At the PET-MAD-S 1.6 (machine-learned potential) level, a freestanding sheet of Sn₂Si₂S₄Te₃Se shows an energy of mixing from SnSiS2Se2 and SnSiS2Te2 as such sheets of -2.001 meV/atom.